Calculated properties

MACE-MPA-0 (machine-learned potential) gives ordered Cs₀.₅Na₀.₅MgAs (P4mm, No. 99) a volume of 30.4 Å³ per atom.
HISS predicts that N₄RuVZr₂ (P3m1, No. 156) has a calculated band gap of 0.00 eV.
GGA-PBEsol predicts that LaRuSn₃ (I4mm, No. 107) has a density of states within about 0.2 eV of the Fermi level of 0.414 states/eV per atom, a shear modulus (Hill average) of 31.04 GPa, a Young's modulus (Hill average) of 83.19 GPa, an elastic constant C11 of 141.3 GPa, an elastic constant C12 of 51.82 GPa and an elastic constant C13 of 66.22 GPa.
SevenNet-l3i5+D3(BJ) (machine-learned potential) gives ordered Cd₀.₈Zn₀.₂S (R3m, No. 160) a formation energy of -0.71 eV per atom.
GGA-PBEsol predicts that NaPSe2 (R-3m) (remark: doubtful) has a static dielectric constant of 146.6.
r2SCAN meta-GGA gives K2ScSbTe3S (Pm) (-1.2% uniaxial strain along [001]) a lowest optical phonon at the zone centre (negative if imaginary) of 49.11 cm⁻¹, a mean electronic relative permittivity of 8.364 and a long-wavelength refractive index (mean over directions) of 2.892.
HSE06 hybrid DFT gives CsScTe2 (P63/mmc) (remark: without LO-TO splitting) a highest zone-center phonon of 248 cm⁻¹.
PET-OMAD-S (machine-learned potential) predicts that IrMg₆Rh₂ (P3̄m1, No. 164) has a shear modulus (Hill average) of 40.90 GPa, a Young's modulus (Hill average) of 105.3 GPa, an elastic constant C11 of 158.9 GPa, an elastic constant C12 of 65.52 GPa, an elastic constant C13 of 40.34 GPa and an elastic constant C33 of 138.0 GPa.
r2SCAN meta-GGA gives CoPS (Pmn2₁, No. 31) a formation energy of -0.63 eV per atom.
HSE06 hybrid DFT gives CoIrNb (P6₃/mmc, No. 194) (under 8 GPa pressure) a lowest optical phonon at the zone centre (negative if imaginary) of 130.8 cm⁻¹.
HISS+SOC predicts that CGe₆Si (P3m1, No. 156) has a volume of 19.3 Å³ per atom.
GGA-PBEsol gives Br₂CdClRb (P2₁/m, No. 11) (remark: without LO-TO splitting) a highest zone-center phonon of 252 cm⁻¹.
r2SCAN meta-GGA gives Cu₄ScY (C2/m, No. 12) (remark: without LO-TO splitting) a highest zone-center phonon of 260 cm⁻¹.
PBEsol+D3(BJ) predicts that Cs2InGaSe4 (C2) has a volume of 31.8 Å³ per atom.
GGA-PBEsol predicts that Ag₂AsS₃ (Imm2, No. 44) (under biaxial strain of -4.5% in the (100) plane, other dimensions fixed) has a mean distance to the nearest neighbour of 2.296 Å, a shortest distance from As to its first shell of neighbours of 2.206 Å and a longest distance from As to its first shell of neighbours of 2.336 Å.
HSE06 hybrid DFT gives As₄In₂MgSn (I4̄2m, No. 121) (under biaxial strain of +1.5% in the (001) plane, other dimensions fixed) a lowest optical phonon at the zone centre (negative if imaginary) of 65.45 cm⁻¹.
GGA-PBEsol predicts that AuPd₂Zn₃ (P4/mmm, No. 123) has an elastic constant C33 of 156.8 GPa, an elastic constant C44 of 72.37 GPa, a Poisson's ratio (Hill average) of 0.402, a longitudinal speed of sound in a polycrystal of 4.126 km/s, a transverse speed of sound in a polycrystal of 1.672 km/s and an elastic Debye temperature of 232.4 K.
r2SCAN meta-GGA predicts that ordered CaZnSe₀.₅S₁.₅ (C2, No. 5) has a calculated smallest direct gap of 2.879 eV.
GGA-PBEsol predicts that 1T-PdSe2 (P-3m1) (+0.75% shear strain between [0001] and [1-100]) has a lowest optical phonon at the zone centre (negative if imaginary) of 110.5 cm⁻¹.
r2SCAN meta-GGA gives Cu₃SbTe₄ (C2/m, No. 12) a volume of 23.9 Å³ per atom.
GGA-PBEsol predicts that ordered K₀.₅Na₁.₅S (P4̄m2, No. 115) has a lowest optical phonon at the zone centre (negative if imaginary) of 85.60 cm⁻¹, a mean electronic relative permittivity of 3.501, a mean lattice thermal conductivity at 300 K of 1.378 W/(m K), a lattice thermal conductivity across the c axis at 300 K of 1.487 W/(m K), a lattice thermal conductivity along the c axis at 300 K of 1.158 W/(m K) and a mean lattice thermal conductivity at 300 K with a single isotope of each element of 1.379 W/(m K).
PET-OMAD-S (machine-learned potential) predicts that Ag2Au2Al (C2/m) (remark: doubtful: the cell and its end members may not have kept one structure) has an energy of mixing from Au4Al and Ag4Al in the I4/m structure of -41.17 meV/atom.
PET-OMat-S (machine-learned potential) gives Sn4Pb (I4/m) a lowest optical phonon at the zone centre (negative if imaginary) of 39.06 cm⁻¹.
r2SCAN meta-GGA predicts that Ta4Nb (R-3m) has a lowest optical phonon at the zone centre (negative if imaginary) of 106.2 cm⁻¹.
MACE-MPA-0 (machine-learned potential) gives S₅SeSr₆ (C2/m, No. 12) (biaxial ε∥ = +1.5%, (001) plane) a volume of 28.9 Å³ per atom.
r2SCAN meta-GGA predicts that ordered Rb₀.₅Li₀.₅NaSe₀.₅S₀.₅ (Imm2, No. 44) has a hole mass (harmonic mean over directions) of 0.925 m_e.
DFT-LDA predicts that ordered Sc₃Al₀.₅Ga₀.₅Si₂ (C2/m, No. 12) (under biaxial strain of +1.6% in the (001) plane, other dimensions fixed) has a density of states within about 0.4 eV of the Fermi level of 0.596 states/eV per atom.
PET-MAD-S 1.6 (machine-learned potential) predicts that InGa2B2Sb5 (R3m) has a shear modulus (Hill average) of 34.53 GPa, a Young's modulus (Hill average) of 86.33 GPa, an elastic constant C11 of 96.98 GPa, an elastic constant C12 of 29.24 GPa, an elastic constant C13 of 33.80 GPa and an elastic constant C33 of 138.6 GPa.
r2SCAN meta-GGA gives Cs₂Pd₂PtSe₄ (Fmmm, No. 69) a highest zone-centre vibration of the computed cell of 239.4 cm⁻¹ and an energy of mixing from Cs2Pt3Se4 and Cs2Pd3Se4 in the Fmmm structure of -3.77 meV/atom.
HSE06 hybrid DFT gives In3Ga2P3As2 (Imm2) (+1% biaxial strain in the (001) plane) a calculated smallest direct gap of 1.105 eV, an energy relative to the unstrained cell of 1.595 meV/atom and a mean in-plane stress, positive in tension of 1.030 GPa.
GW (G₀W₀@r2SCAN) gives Te (P3₁21, No. 152) ([0001] axis strained by +1%, remaining dimensions unchanged) a calculated smallest direct gap of 1.019 eV. Experimentally, unstrained Te (P3121) has a band gap of 0.33 eV (0 K).
HSE06 hybrid DFT gives As₃PdZr₂ (P4̄m2, No. 115) (remark: without LO-TO splitting) a highest zone-center phonon of 235 cm⁻¹.